Calculated properties

matlockite-type BaFCl [P4/nmm] / DFT (PBE) / calculated band gap: 5.39 eV